DFT results

Zr₄BN₂ (space group #91)
functional: r2SCAN meta-GGA
density: 6.45 g/cm³
energy above competing phases: 54 meV/atom
cohesive energy: 6.85 eV/atom
states at Fermi level: 0.30 per eV per atom

HfZnAl (space group #74)
functional: DFT (PBEsol)
density: 9.21 g/cm³
energy above competing phases: -9 meV/atom
states at Fermi level: 0.68 per eV per atom

Y₃Rh (space group #62), spin polarization neglected
functional: r2SCAN meta-GGA
density: 5.63 g/cm³
cohesive energy: 4.96 eV/atom
states at Fermi level: 1.233 per eV per atom

BaLa₂Ru (space group #59)
functional: r2SCAN meta-GGA
density: 5.53 g/cm³
energy above competing phases: 36 meV/atom
cohesive energy: 4.25 eV/atom
states at Fermi level: 0.59 per eV per atom